First-principles data

Mn2Rh3Sb (space group No. 164), (11-20)-oriented surface, 8.7-Å-thick slab; r2SCAN; work function Φ: 4.63 eV
In2BiS (space group Fddd); HSE06; calculated bandgap energy: 0.00 eV